Computed values

Q: What does PBEsol ΔSCF on r2SCAN+rVV10 geometries give for a surface Ta atom (bonded to 10 Ta, and to Cl and Hf of the adsorbate; 0.1 Å below the adsorbate-free surface's top heavy atom; one of 2 alike) beside intact adsorbed HfCl4 on clean Ta(110) surface (coverage 0.81 × 10¹⁴ cm⁻²) (remark: its lab check passed, but had no case like this; partly dissociated, with a bond stretched by over 18%)?
A: The core-level Ta 4f7/2 binding energy (from the Fermi level, calibrated to one measured line) is 21.69 eV and the core-level Ta 4f7/2 binding-energy shift (relative to the substrate's own line) is 0.13 eV.

Q: What does r2SCAN+rVV10//rev-vdW-DF2 give for the elementary step WBr5* → WBr4* + Br* on tetragonal WSi2(112) (Si termination) with CH3 pre-adsorbed at 4.8 per nm² (slab cell with a surface area of 1.24 nm²) (remark: the same calculation in rev-vdW-DF2 missed its lab check on clean surfaces' barriers; the surface itself rearranges; the layer rearranges into a higher form than its reference, and a lower one may exist)?
A: The activation barrier from the adsorbed reactant is 0.36 eV and the energy of the transition state less that on the clean surface, both relative to the gas is 2.97 eV.

Task: estimate the DD-PBE0 on HSE06 geometries result for Ca on Al's site next to interstitial Cu in α-Al2O3 (R-3c) (charge +1, spin 1/2, about C1 symmetry, nucleus: Al with 6 O at 1.81 to 2.01 Å and 1 Cu at 2.23 Å, 2.23 Å from the atom with the most spin) (remark: the isotropic part lacks core polarization).
Answer: isotropic ²⁷Al hyperfine coupling a -6.18 MHz and axial ²⁷Al hyperfine coupling b (A∥ = a + 2b) 0.97 MHz

Q: What does HSE06 ΔSCF on r2SCAN geometries give for a Zn atom (with a share of the trapped electrons; neighbours O at 1.93, 1.99 and 2.00 Å; nearest metal Zn at 2.43 Å; 2.31 Å from the defect) at interstitial H (charge -1; as a hydroxyl; nearest metals Zn at 2.0 Å, Zn at 2.3 Å, Zn at 2.5 Å, Zn at 2.5 Å and Zn at 2.8 Å) in amorphous In-Zn oxide (In:Zn = 1:5) (remark: not checked against measurements; a learned potential made the glass; it may ionize in a larger cell; metals trap two of the electrons, and in HSE06 such forms are almost never as stable as charge +1; without the cell's charged background, about 0.2 eV higher per unit of positive charge)?
A: The core-level Zn 2p binding-energy shift (relative to its element's mean in the defect-free film) is -0.30 eV.

Q: What does HSE06 hybrid DFT give for interstitial Zn in BN (F-43m) (remark: a lower state may be missing; the guest may have taken a host atom's site; not converged with the cell's size; the host's gap may be too narrow; this method missed its lab check)?
A: The transition level above valence band (+2/0) is 2.62 eV, the transition level below conduction band (+2/0) is 3.17 eV, the transition level above valence band (0/-2) is 5.02 eV and the transition level below conduction band (0/-2) is 0.77 eV.

Task: estimate the r2SCAN+rVV10 result for a surface O atom (bonded to 2 Ta, and to Hf of the adsorbate; 1.9 Å below the adsorbate-free surface's top heavy atom) beside the adsorbed product of the step O-H* + O-Hf(NEtMe)3* → (O)2Hf(NEtMe)2* + HNEtMe (earlier: Hf(NEtMe)4 binds at O-H and loses NEtMe as HNEtMe) on amorphous Ta2O5 with 4.7 OH groups/nm² (coverage 0.79 × 10¹⁴ cm⁻²) (remark: one small patch, and a learned potential made the glass; the surface is metastable, as it has a lower form; the product may have lower forms).
Answer: shortest bond length O-Ta 1.97 Å, longest bond length O-Ta 2.08 Å and bond length O-Hf (to the adsorbate) 2.13 Å

Q: What does HSE06 ΔSCF on r2SCAN+rVV10 geometries give for a surface N atom (bonded to 2 Si, and to Al of the adsorbate; level with the adsorbate-free surface's top heavy atom; one of 2 alike) beside reacted AlCl3 (split into AlCl (on N) and 2 × Cl (on Si)) on bare β-Si3N4(10-10) (coverage 0.76 per nm²) (remark: its lab check passed, but had no case like this; other products may be lower)?
A: The core-level N 1s binding energy (from the vacuum level of the adsorbate-free surface, calibrated to one measured line) is 402.71 eV and the core-level N 1s binding-energy shift (relative to the substrate's own line) is -0.88 eV.

Q: What does r2SCAN ΔSCF give for the Sr-Zr pair (Sr_Hf–Zr_Hf) in monoclinic hafnium dioxide (charge -2, atom: Sr with 7 O at 2.27 to 2.46 Å, part of the defect) (remark: such values missed their lab check, which had only other elements)?
A: The core-level Sr 3d binding-energy shift (relative to Sr on Hf's site at charge -2) is 0.04 eV, the initial-state part of the Sr 3d shift (relative to Sr on Hf's site at charge -2) is 0.04 eV and the final-state (screening) part of the Sr 3d shift (relative to Sr on Hf's site at charge -2) is 0.00 eV.

Task: estimate the HSE06 hybrid DFT result for the Y-H pair (Y_Hf–H_i) in zircon-type hafnium orthosilicate (charge -1, spin 1/2, about C1 symmetry, nucleus: Si with 4 O at 1.62 to 1.65 Å, 1.87 Å from the atom with the most spin) (remark: this charge is never the stable one; the isotropic part lacks core polarization).
Answer: isotropic ²⁹Si hyperfine coupling a 28.0 MHz and axial ²⁹Si hyperfine coupling b (A∥ = a + 2b) -1.70 MHz

Q: What does scalar-relativistic LDA give for an isolated pair of neutral Os and Hg atoms (lowest electronic state found, relative to the separate atoms) (remark: not checked against measurements)?
A: The interaction energy (1 Å apart) is 336.1 eV and the interaction energy (1.1 Å apart) is 211.0 eV.

Q: What does HISS give for Zn_Hf near the a-HfO2/a-InGaZnO4 interface (z = 2.6 Å into a-HfO2 (z = 0 at interface 2), bonding neighbors: 6 O) (remark: one site in one model; includes a wider rearrangement of the stack; involves a charge at which the stack's own anions bond to each other; not converged with the cell's size; the same calculation in HSE06 missed its lab check)?
A: The effective correlation energy U (charge +1) is 1.39 eV and the effective correlation energy U (charge 0) is 0.21 eV.

Q: What does r2SCAN meta-GGA give for polar orthorhombic (Pca21) Hf0.5Zr0.5O2 with Ba on 6.25% of the cation sites and compensating vacancies on 3.12% of the O sites ((111) layer under equibiaxial strain of 0%, one Hf15Zr15Ba2O62 special quasi-random cell, domain-wall-free switching through Pbcm with oxygen displaced across the cation layers) (remark: the same calculation in r2SCAN+rVV10 missed its lab check; real films switch at far lower fields)?
A: The intrinsic coercive field from the path's steepest slope (forward) is 18.3 MV/cm and the intrinsic coercive field from the path's steepest slope (backward) is 16.4 MV/cm.

Q: What does rev-vdW-DF2 give for an antiparallel ZnCl2/HfS2 heterobilayer (CdI2-type ZnCl2 on top) in AbC AcB stacking (stacking listed bottom to top, anions in uppercase, layers strained to a common in-plane lattice constant) (remark: not checked against measurements)?
A: The valence band maximum relative to the vacuum above is -6.378 eV and the conduction band minimum relative to the vacuum above is -5.285 eV.

Task: estimate the r2SCAN meta-GGA result for one impact of a neutral 25 eV H atom on a-SiO2 bearing 4.1 Si–CH3 groups per nm² (incident along the normal, on a line that passes 0.98 Å from H 1.2 Å above the top and 1.54 Å from H 1.4 Å above the top, slab at 0 K, at the moment of the greatest force on the projectile) (remark: not checked against measurements; one trajectory, not a mean; a learned potential made the glass).
Answer: potential energy (relative to the slab at rest and the projectile far away) 10.67 eV

Q: What does HSE06 (partly with r2SCAN force constants) + T-matrix and Boltzmann transport give for a Sr dopant on an In site (Sr_In) in zinc-blende indium(III) phosphide (F-43m, no. 216) (-1 charge state, excluding phonon scattering by free carriers) (remark: the same calculation in r2SCAN missed its lab check on dopants that give free carriers; the defect's scattering is probably a little low)?
A: The lattice thermal conductivity at 300 K (1e17 defects/cm³) is 70.1 W/(m K), the lattice thermal conductivity at 300 K (1e18 defects/cm³) is 61.8 W/(m K), the lattice thermal conductivity at 300 K (1e19 defects/cm³) is 43.5 W/(m K), the lattice thermal conductivity at 300 K (1e20 defects/cm³) is 23.9 W/(m K) and the lattice thermal conductivity at 300 K (1e21 defects/cm³) is 10.1 W/(m K).

Task: estimate the r2SCAN meta-GGA result for an In atom (bonded to 5 O; to 6 O without the defect; 2.47 Å from the defect) at an O vacancy holding one H (charge +1; as H on metal; the missing O was bonded to 1 In, 1 Ga and 2 Zn; nearest metals Ga at 1.8 Å, Zn at 2.2 Å, In at 2.5 Å, Zn at 2.9 Å and Ga at 3.2 Å) in amorphous In-Ga-Zn-O (In:Ga:Zn = 1:1:2) (remark: such values missed their lab check, which had only other elements; a learned potential made the glass).
Answer: quadrupole coupling C_Q of ¹¹⁵In 426 MHz and field-gradient asymmetry η 0.50

Q: What does LAK on r2SCAN geometries give for an O atom (bonded to 3 Ga; 3.10 Å from the defect) at an O vacancy (charge 0; the missing O was bonded to 3 Ga; nearest metals Ga at 1.6 Å, Ga at 1.8 Å, Ga at 2.1 Å, Ga at 3.1 Å and Ga at 3.3 Å) in a-Ga2O3 (remark: such values missed their lab check; a learned potential made the glass)?
A: The quadrupole coupling C_Q of ¹⁷O is 4.04 MHz.

Q: What does r2SCAN meta-GGA give for a Ga atom (bonded to 4 O; 2.54 Å from the defect) at interstitial H (charge +1; as a hydroxyl; nearest metals Ga at 2.4 Å, Ga at 2.5 Å, Ga at 2.5 Å, Zn at 3.0 Å and Ga at 3.1 Å) in amorphous Ga-Zn-O with Ga:Zn = 5:1 (remark: such values missed their lab check; a learned potential made the glass)?
A: The quadrupole coupling C_Q of ⁷¹Ga is 24.0 MHz and the field-gradient asymmetry η is 0.45.

Task: estimate the r2SCAN meta-GGA result for an In atom (bonded to 5 O; 2.81 Å from the defect) at interstitial H (charge -1; as H on metal; nearest metals In at 1.9 Å, In at 2.0 Å, In at 2.8 Å, Zn at 3.0 Å and In at 3.2 Å) in amorphous In-Zn-O with In:Zn = 5:1 (remark: not checked against measurements; a learned potential made the glass; usually not the lowest form at this charge; includes a lasting rearrangement of the glass; without the cell's charged background, about 0.2 eV higher per unit of positive charge; with the core hole its sign may differ).
Answer: initial-state In 1s binding-energy shift (relative to its element's mean in the defect-free film) 0.03 eV and initial-state In 1s binding-energy shift (relative to the same atom without the defect) -0.03 eV

Task: estimate the r2SCAN meta-GGA result for the Sb interstitial (Sb_i) in wurtzite beryllia (ground-state configuration along the migration path) (remark: a rival form or path lies close; not checked against measurements).
Answer: relaxation volume (charge -1, Fermi level at the valence band top) 36.6 Å³ and relaxation volume (charge -1, Fermi level at the conduction band bottom) 28.7 Å³

Q: What does binary-encounter-Bethe (BEB) theory on Hartree-Fock orbitals with an ωB97M-V threshold give for gaseous GeMe3(NiPr2) (name: (diisopropylamino)trimethylgermane) (remark: not checked against measurements)?
A: The total electron-impact ionization cross section at 8 eV is 0.131 Å², the total electron-impact ionization cross section at 10 eV is 0.571 Å², the total electron-impact ionization cross section at 12 eV is 1.18 Å², the total electron-impact ionization cross section at 15 eV is 3.38 Å², the total electron-impact ionization cross section at 20 eV is 10.1 Å² and the total electron-impact ionization cross section at 30 eV is 20.1 Å².

Task: estimate the DFT (PBEsol) result for Nb_6/ML-MoSe2 (ML = monolayer) (best structure from the search, no reaction with the substrate) (remark: the same calculation in r2SCAN+rVV10 missed its lab check).
Answer: binding energy per atom against isolated adatoms (positive if bound) 2.69 eV, energy per atom relative to the bulk metal 2.32 eV and energy to split into adsorbed clusters of 3 and 3 atoms 4.16 eV

Q: What does r2SCAN meta-GGA give for tetragonal vanadium trialuminide (VAl3) (I4/mmm, no. 139) (D0₂₂-type, [110] shear on (001), only the resolved shear stress nonzero) (remark: run without spin, though a magnetic state lies lower at the highest stress; past the first instability in r2SCAN)?
A: The volume change (at 21% shear strain) is 3.9 %, the volume change (at 24.5% shear strain) is 5.1 % and the volume change (at 28% shear strain) is 6.4 %.

Task: estimate the r2SCAN on HSE06 geometries result for a Co dopant on a Hf site (Co_Hf) in HZO (HfZrO4) (Pc, no. 7) (polar orthorhombic phase, Hf and Zr in alternate (001) planes, charge 0, spin 5/2, about C1 symmetry, nucleus: O with 1 Co at 2.00 Å, 1 Hf at 2.35 Å and 1 Zr at 2.37 Å, 2.0 Å from the atom with the most spin) (remark: a lower, rearranged state exists; in a test radical the isotropic part was over 25% off the all-electron value).
Answer: isotropic ¹⁷O hyperfine coupling a -28.8 MHz and axial ¹⁷O hyperfine coupling b (A∥ = a + 2b) -18.6 MHz